First-principles data

LiNbIrIn (space group F-43m) by DFT-r2SCAN → VB1–VB2 splitting 1.86 eV
Ag9Au2Pd (space group P4/mmm) by DFT-r2SCAN → bulk modulus B 117 GPa